Computed values

Within optB88-vdW//rev-vdW-DF2, the reaction SiI2N(CH3)2* → SiIN(CH3)2* + I* on Si-terminated Mo5Si3(110) (remark: the same calculation in rev-vdW-DF2 missed its lab check) is found to have an activation energy from the adsorbed reactant of 0.13 eV. RhCl* dissociation to Rh* and Cl* on the Rh(100) surface was studied in rev-vdW-DF2 (remark: this method puts whole depositions too far uphill), where its energy of reaction with all species adsorbed separately equals -0.23 eV. Within HSE06 on r2SCAN geometries, an O atom (bonded to 1 Ga and 3 Zn; 3.01 Å from the defect) at an O vacancy with one H 2.1 Å away (charge -1; as H on metal; the missing O was bonded to 1 In, 1 Ga and 1 Zn; the metals nearest to the vacant site are Zn at 1.5 Å, Ga at 1.6 Å, In at 2.4 Å, Ga at 3.1 Å and Zn at 3.3 Å) in a-InGaZnO (In:Ga:Zn = 1:3:2) (remark: such values missed their lab check; a learned potential made the glass; the structure isn't a minimum in HSE06; metals trap two of the electrons, and in HSE06 such forms are almost never as stable as charge +1) is found to have a ¹⁷O quadrupolar coupling constant C_Q of -3.61 MHz. The etch step (*O)4Si + H2O(g) → (*O)3Si(OH) + *OH (H2O breaking the Si-O back bond) on bare α-quartz SiO2(0001), closed by siloxane bridges (1.44 nm² cell) was studied in rev-vdW-DF2//r2SCAN+rVV10 (remark: not checked against measurements), where its ΔEr for the best of the sites examined (separated reactants to product) equals -0.67 eV. An O atom (neighbours Zn at 1.99 Å (which has 4 O), Zn at 2.08 Å (4 O), In at 2.10 Å (5 O), In at 2.19 Å (6 O)) in low-density non-crystalline InGaZnO4 (mass density 5.24 g/cm³) (quenched sample no. 6, free of defects, convolved with a 1 eV broadening function, energies calibrated on the observed peak of ZnO) was studied in r2SCAN with a full core hole (remark: not checked against measurements; a learned potential made the glass), where its peak absorption cross section at the oxygen K edge (1st peak out of 2) equals 1.20 Mb and its O K-edge XANES peak height (absolute cross section, 2nd of 2 peaks) equals 0.69 Mb. Within optB86b-vdW on r2SCAN geometries, interstitial antimony (Sb_i) diffusion in moly disilicide [I4/mmm, No. 139] (remark: not checked against measurements; may not be converged with the cell's size) is found to have a solution energy at the highest saddle point, relative to bulk Sb of 9.90 eV. Within r2SCAN+rVV10, a shorted capacitor of polar (Pca21) ZrO2 (001) between Mo(110) electrodes (8 cation planes thick, bcc Mo strained to fit the film, abrupt single-domain model, polarization counted from cubic fluorite, with 1 O removed for each outermost cation at its top interface, polarized away from the top interface) (remark: not checked against measurements) is found to have a P⊥ (E = 0, mid-film structure, vs. cubic fluorite) of 55.6 μC/cm², a mid-film electric displacement of 56.1 μC/cm², a perpendicular strain ε⊥ at the centre of the film, measured from bulk with the same in-plane lattice of -0.2 % and an average out-of-plane polar cation–anion displacement in the bulk of 0.29 Å. Within HSE06, an As vacancy near the interface of pseudomorphic In0.5Al0.5As on In0.5Ga0.5As(001) (at a depth of 3.7 Å in the In0.5Ga0.5As from interface 1, with 2 Ga + 2 In as nearest neighbors) (remark: one site in one model; one charge is only metastable; this method missed its lab check) is found to have a (+3/+1) charge transition level above the VBM of In0.5Ga0.5As of -0.29 eV, an Ec − E(+3/+1), In0.5Ga0.5As of 0.81 eV, a (+3/+1) charge transition level above the VBM of In0.5Al0.5As of -0.07 eV, an Ec − E(+3/+1), In0.5Al0.5As of 1.40 eV, a (+2/+1) charge transition level above the VBM of In0.5Ga0.5As of -0.58 eV and an Ec − E(+2/+1), In0.5Ga0.5As of 1.10 eV. Within r2SCAN+rVV10, GaMe3 adsorbed on AlN(10-10), with one F on each top Al and one H on each top N (adsorbed without dissociation, 1.08/nm²) is found to have a surface preparation energy (distortion to the adsorption geometry) of 0.04 eV, a distortion energy of the adsorbate, E_dist,ads of 0.07 eV, an interaction energy of the deformed adsorbate and surface of -0.85 eV and a non-local van der Waals contribution to the adsorption energy of -0.34 eV. V at the coincidence interface of Mo(001) with TiN(001) (one solute atom per 0.79 nm², matched at 8:9 surface cells, rotated by 45°, TiN strained by -0.7% and -0.7%) was studied in PBEsol (remark: the same calculation in r2SCAN missed its lab check; an idealized interface, with no sites tried inside the TiN), where its free-surface minus interface segregation energy per solute atom (Rice-Wang, negative = embrittling), with the solute on the Mo fracture surface equals 0.16 eV. Within G0W0 from r2SCAN + r2SCAN relaxation energies, interstitial Pt in Aurivillius-phase SrBi2Ta2O9 [Cmc21] (remark: a lower state may be missing; spin-orbit coupling matters here, and is left out; less sure for a partly filled d or f shell; an unsure finite-size correction; the carriers may be the host's own; a charge may not be stable; the host's gap is unsure; a doubtful quasiparticle; not converged with the cell's size; not checked against measurements) is found to have a transition level ε(+4/+5) measured from the VBM of 0.38 eV. Within DD-PBE0 on r2SCAN+rVV10 geometries, (Er, H) co-doped anatase TiO2 (1 Er_Ti + 1 H_i in 16 f.u.) (lowest-energy ordering sampled, stress-free Pm structure) (remark: not checked against measurements; 4f levels left out) is found to have a calculated electronic band gap of 3.62 eV. An ordered monolayer of the phosphonic acid C11H26NO3P (R-PO(OH)2 → RPO3H* + ½ H2, R = 11-aminoundecyl) on bare Al(111) was studied in rev-vdW-DF2 (remark: not checked against measurements; a thicker slab binds a little more weakly; a small difference, which magnifies errors), where its energy change per molecule added on taking the packing density from 3.63 to 4.15 per nm² (negative if energy is released) equals -3.3 eV and its energy change per molecule added on taking the packing density from 4.15 to 4.84 per nm² (negative if energy is released) equals -3.1 eV. gaseous SiH2(OCH3)2 was studied in ωB97X-D3(BJ), where its permanent dipole moment equals 1.22 D. Within PBE0-D3(BJ)//ωB97X-D3(BJ), the protolytic elimination of HBr from SiBr4 + CH3CH(CH3)OH to form SiBr3OCH(CH3)2 in the gas phase is found to have a 298 K reaction enthalpy of -31.7 kJ/mol. Within r2SCAN with semicore states, an In atom (bonded to 6 O at 2.12 to 2.30 Å) in amorphous In-Ga-Zn oxide (In:Ga:Zn = 2:1:1) (defect-free, quenched sample 8) (remark: such values missed their lab check, which had only other elements; a learned potential made the glass) is found to have a ¹¹⁵In quadrupole coupling C_Q (eQV_zz/h) of -119 MHz.